DFT results

Crystal; Symmetry; Functional; Density of states within about 0.2 eV of the Fermi level [states/eV per atom]; Mean Fermi velocity [10⁵ m/s]
AsHgKLi; R3m, rhombohedral; mBEEF; 0.612; 2.973